Calculated properties

formula	space group	system	theory	remark	result	expt.
monoclinic K₄Nb₂O₇	No. 12	-	DFT-r2SCAN	-	net magnetic moment 0.00 μB per atom	-
(100)-oriented orthorhombic molybdenum oxide trifluoride surface	No. 63	-	HSE06, as a correction to r2SCAN+rVV10	the crystal distorts in a learned potential	ionisation energy by HSE06 at the most stable face 7.58 eV; electron affinity by HSE06 6.70 eV	-
Ba2Ag3In2	Cmcm	neutral Ba vacancy	DFT-r2SCAN	-	change of the net moment by a vacancy 0.00 μB	-
diaspore (aluminium oxide hydroxide)	No. 62	(100) surface plane, atoms: as cut	band alignment in G0W0 (on r2SCAN's bands)	-	ionisation energy by G0W0 9.87 eV; electron affinity by G0W0 0.57 eV	-
Li3Pd13	Amm2	(111) surface	the study of adsorption in BEEF-vdW (on RPBE's structures)	-	spread of the adsorption energy of H over BEEF-vdW's ensemble 0.10 eV; spread of the adsorption energy of S over BEEF-vdW's ensemble 0.20 eV; spread of the adsorption energy of H less that of S over BEEF-vdW's ensemble 0.14 eV	-
(100)-oriented cubic TaGe surface	No. 198	-	DFT-r2SCAN	-	work function 4.22 eV	-
CuGa5Te8	C2	-	r2SCAN+rVV10	-	volume 29.7 Å³ per atom	-
Cu8TlAl27As18Se18	P-4m2	-	r2SCAN, harmonic	-	lowest optical phonon at Γ (negative if imaginary) by r2SCAN 5 cm⁻¹; highest phonon at Γ without the LO shift by r2SCAN 399 cm⁻¹; lowest phonon among the waves that double the cell (negative if imaginary) by r2SCAN 11 cm⁻¹; most imaginary phonon (negative, or 0 if there is none) by r2SCAN -10 cm⁻¹; top of the phonon spectrum by r2SCAN 401 cm⁻¹	-
half-Heusler ScPtSb	-	hydrogen at an interstitial site	the study of a defect (r2SCAN+rVV10, against HSE06's band edges)	-	defect's formation energy in mid-gap, under the growth that favours it 1.66 eV	-
Er2PdGa3	Cm	-	DFT-PBEsol	-	shear modulus 50 GPa; Young's modulus 127 GPa	-
triclinic Li₂CaGd₃Ru₂O₁₂	No. 1	neutral oxygen vacancy, O-rich	DFT-r2SCAN	-	formation energy 1.32 eV	-
orthorhombic La₂TaN₃	No. 71	-	DFT-r2SCAN	-	bulk modulus 156 GPa	-
monoclinic Sr₈Bi₁₁AsO₃₈	No. 3	-	r2SCANh	-	net magnetic moment 0.00 μB per atom	-
(110)-oriented monoclinic Cu₂MoBr₆ surface	No. 12	-	r2SCAN+rVV10	perhaps lowered by a distortion	surface energy 0.23 J/m²	-
triclinic Sr₁₅Cu₈InIr₈O₄₈	No. 1	-	r2SCAN+U	the magnetic order is undecided	largest atomic moment 1.13 μB; magnetisation 0.00 T; size of the spin polarisation at Fermi level 0.00 %; lead of parallel spins over the best other order -12 meV per magnetic atom	-
(101)-oriented tetragonal Hg₂GeTe₄ surface	No. 121	-	r2SCAN+rVV10	-	ionization potential 5.42 eV	-
hexagonal ZnTi₄N₃	No. 194	single copper impurity atom	DFT-r2SCAN	-	heat of solution of Cu 0.53 eV; heat of solution of Cu at saturation 0.89 eV; change of volume by one atom of Cu -1.1 Å³; excess of the heat at saturation over that from the element 0.35 eV	-
LiNbO3-type zinc tin trioxide	-	-	evGW0 from r2SCAN	-	least direct gap by evGW0 3.86 eV	band gap = 3.4 eV
hexagonal Zr₆FeGa₂	No. 189	-	DFT-r2SCAN	-	bulk modulus 104 GPa	-
trigonal MoTeSe	No. 164	neutral molybdenum vacancy	r2SCAN+rVV10	-	change of the net moment by a vacancy 4 μB	-
(10-10)-oriented hexagonal TiCrC₂ surface	No. 194	-	DFT-r2SCAN	on (10−10), next to Cr	energy of H2's fragments side by side in r2SCAN 0.17 eV	-
lautite (CuAsS)	-	-	derived from HSE06, and from the study of doping limits (r2SCAN, against HSE06's band edges)	-	span between the two doping limits 2.06 eV	-
(100)-oriented monoclinic BiTeSe₄ surface	No. 10	-	r2SCAN+rVV10	-	surface energy 0.19 J/m²	-
triclinic CrTi₂O₅	No. 2	-	r2SCAN+U+rVV10	-	bulk modulus 208 GPa	-